Computed values

crystal	space group	system	functional	remark	result	measured
rock-salt SrSe	Fm-3m	-	GGA-PBE	without LO-TO splitting	highest optical phonon frequency at Γ 126 cm^-1	zone-centre TO phonon 141 cm⁻¹
VTiHfN3	P-3m1, #164	ordered P-3m1 structure with 0% unlike-atom pairs	r2SCAN+rVV10	doubtful: it includes the strain energy of another functional's geometry	energy relative to the P3m1 ordering 6.984 meV atom⁻¹	-
SnSi11	C222	-	GGA-PBEsol	-	density of states N(E) averaged over approximately E_F ± 0.4 eV 0.364 states/eV per atom	-
Sc2Ag2TeSe3	Fmm2, #42	fixed Ag2In2TeSe3 cell	GGA-PBEsol	-	bulk modulus 47 GPa	-
Os2ReYSi2	Cmmm, #65	-	SCAN	doubtful	density of states N(E) averaged over approximately E_F ± 0.2 eV 0.667 states/eV per atom	-
Hf2PbBaO6	Pm, #6	-	HSE	-	calculated direct gap E_g,dir 5.271 eV	-
NbTaP2	Imm2, #44	-	GGA-PBEsol	-	energy relative to the C2 ordering -0.515 meV atom⁻¹	-
NbHfSe4	-	isolated sheet, ε_yy = +1%, other strain components zero, y in-plane and ⊥ shortest lattice vector	WC	doubtful	density of states N(E) averaged over approximately E_F ± 0.2 eV 0.438 states/eV per atom	-
W3MoS7Se	P3m1	-1.5% uniaxial strain along [1-100]	GGA-PBE	-	hole effective mass (harmonic mean over directions) 0.876 m₀	-
HgCdMgTe3	P3m1, #156	-	GGA-PBEsol	without LO-TO splitting	highest optical phonon frequency at Γ 251 cm^-1	-
Cd2I3Cl	R-3m, #166	-	vdW-DF-cx	-	G_VRH 9.48 GPa; Young's modulus (Voigt–Reuss–Hill average) 24.23 GPa; c11 45.52 GPa; c12 16.06 GPa; c13 8.51 GPa	-
Hg3Cd3S4Se2	Cm, #8	under uniaxial strain of -0.8% in the [100] direction	Stillinger-Weber (force field)	-	ΔE vs. the undeformed cell 0.414 meV atom⁻¹; uniaxial tensile stress (negative in compression) -0.634 GPa	-
ZnCd5S5Se	P3m1, #156	at a pressure of 0.5 GPa	PW91	-	calculated E_g 0.7 eV	-
NbTaC	P3m1, #156	under uniaxial strain of +1.2% in the [1-100] direction	PET-OMAD-S (machine-learned potential)	-	ΔE vs. the undeformed cell 1.636 meV atom⁻¹; uniaxial tensile stress (negative in compression) 3.212 GPa	-
GeSb2Te4	-	isolated sheet	HSE06@PBE	-	calculated direct gap E_g,dir 0.891 eV	-
SnGe	P3m1, #156	-	GGA-PBEsol	-	lattice constant a 4.309 Å; c 14.22 Å; ρ 5.560 g/cm³; mean nearest-neighbour (NN) spacing 2.611 Å; minimum first-shell distance around Sn 2.640 Å; d_max from Sn to its first coordination shell 2.801 Å	-